F-terminated Si(100)-(2×1), one F per dimer atom, etch step (*Si)2GeF2 + F(g) → Ge-F-Si, with the radical bridging the two atoms whose bond has parted (F• breaking the Ge-Si back bond, from the Ge side; once the site has reacted with 1 F2; Ge in place of the reacting Si atom), 1.18 nm² supercell | rev-vdW-DF2//r2SCAN+rVV10 (remark: not checked against measurements; its electronic state is in doubt; other bonds change too) | reaction energy (from the separated reactants to the product): -2.92 eV
bare (110) face of tungsten, reaction Ru(chd)(CO)3 → Ru(chd)(CO)2* + CO* (Ru(chd)(CO)3 = tricarbonyl(1,3-cyclohexadiene)ruthenium), surface cell area 1.13 nm² | r2SCAN+rVV10 (remark: not checked against measurements) | reaction energy (from the separated reactants to the adsorbed products): -6.05 eV
CH3CH(CH3)CH2CH(CH3)CH3(a) → CH3CH(CH3)CH2C(CH3)CH3(a) + H(a) on the Ru(10-15) facet | r2SCAN+rVV10//rev-vdW-DF2 (remark: not checked against measurements) | reaction energy (each species adsorbed separately): -0.24 eV
reaction SiH3OCH(CH2N(CH3)2)(CH3)* → dmap* + SiH3* on Ni/Si-terminated NiSi(010) (axes b < a < c), dmap: 1-dimethylamino-2-propoxide | rev-vdW-DF2 (remark: not checked against measurements; a pose with a barely broken bond is lower) | reaction energy (each species adsorbed separately): -0.75 eV
the reaction CH3NH2* → CH3NH* + H* on Si-terminated tetragonal WSi2(112) | r2SCAN+rVV10//rev-vdW-DF2 (remark: not checked against measurements) | reaction energy (each species adsorbed separately): -0.58 eV
(CH3)3CNH2(a) → CH3C(CH2)(CH3)NH2(a) + H(a) on the Cu(111) facet | rev-vdW-DF2 (remark: not checked against measurements) | reaction energy (each species adsorbed separately): 0.83 eV
Si0.5Ge0.5(100)-(2×1), with one H on each dimer atom, reaction Si-H* + SiMe3(NMe2) → Si-NMe2* + SiHMe3 (SiMe3(NMe2) = (dimethylamino)trimethylsilane), 1.22 nm² cell | r2SCAN+rVV10 (remark: not checked against measurements; one random arrangement of the alloy) | reaction energy (from the separated reactants to the adsorbed products): -0.36 eV | reaction energy (from the separated reactants to the separated products): -0.09 eV | desorption energy of the gaseous product: 0.27 eV
reaction MoBr* → Mo* + Br* on Mo/N-terminated β-Mo2N(001) | RPBE//rev-vdW-DF2 (remark: this method puts whole depositions too far uphill) | reaction energy (each species adsorbed separately): 0.60 eV
amorphous MoO3 with 4.1 OH per nm² (a model of molybdenum's native oxide), reaction BuPO3H2 → O2P(OH)Bu* + H* (by O-H scission; BuPO3H2 = butylphosphonic acid), 1.46 nm² cell | HSE06-D3(BJ)//r2SCAN+rVV10 (remark: not checked against measurements; one patch of a glass that a learned potential made; the path is probably at a poor site) | reaction energy (from the separated reactants to the adsorbed products): -1.42 eV
OH-terminated amorphous SiO2 (4.1 OH nm⁻²), reaction O-[C5H13O2Si]* + Hf(OtBu)4 → O-Hf(OtBu)3* + [C5H13O2Si]OtBu (Hf(OtBu)4 = tetrakis(tert-butoxo)hafnium) at a full inhibitor layer of trimethoxy(propyl)silane (bound by Si(nPr)(OMe)3 + H* → SiC5H13O2* + CH4O; 2.8 per nm²), less one molecule per cell,, surface cell area 1.45 nm² | r2SCAN+rVV10 (remark: not checked against measurements; one patch of a glass that a learned potential made; the slab has a lower form) | reaction energy (from the separated reactants to the adsorbed products): 0.33 eV
the reaction SiHF3* → SiHF2* + F* on Si-terminated C49-TiSi2(021) (axes a < c < b) | rev-vdW-DF2 (remark: not checked against measurements) | reaction energy (each species adsorbed separately): -0.40 eV
4H-SiC(0001), with one H on each top Si atom, reaction Si-H* + HfCl4 → Si-Cl* + HfHCl3, 0.98 nm² cell | ωB97M-V//r2SCAN+rVV10 (remark: not checked against measurements; on the hexagonally stacked one of this polytype's two terraces; other bonds change too) | reaction energy (from the separated reactants to the adsorbed products): 0.68 eV | reaction energy (from the separated reactants to the separated products): 0.89 eV | desorption energy of the gaseous product: 0.21 eV